Simulation summary

- Ag4TeO5 in I4/m, (001) surface, 7.8 Å film: r²SCAN ionization potential (IP) 5.79 eV
- Pb2Cd2SnSe5 in R-3m, (010) surface, 8.4 Å film: mBEEF ionization potential (IP) 5.05 eV
- K2MnH6 in Fm-3m, (110) surface, 11.4 Å film: MS0 ionization potential (IP) 6.16 eV
- SrGaSiH (11-20) surface in #156, 4.2 Å film: r²SCAN ionization potential (IP) 3.91 eV
- TaNO (001) surface in #12, 12.8 Å film: optB88-vdW ionization potential (IP) 6.16 eV
- Al2Te3 in Cc, (010) surface, 6.3 Å film: r²SCAN ionization potential (IP) 5.45 eV
- Rb2Se5 in C2/m, (010) surface, 12.7 Å film: r²SCAN ionization potential (IP) 4.47 eV
- ordered GaSe0.5S0.5, Sb_Se center in a sheet, 1 in 8: PBEsol ionization potential (IP) 5.66 eV
- ordered InGaSe2.5Te0.5 in #8, freestanding sheet, 2 layers: r2SCAN+D3(BJ) (remark: doubtful) ionization potential (IP) 5.98 eV
- CuF3, Br_F center in a sheet, 1 in 24: HSE06 (remark: doubtful) ionization potential (IP) 10.15 eV
- LaBrI2 in #63, freestanding sheet, 1 layer: rVV10 ionization potential (IP) 6.32 eV
- ordered Mg0.2Cd0.8Se (100) surface in #82, 19.1 Å film: HISS ionization potential (IP) 6.44 eV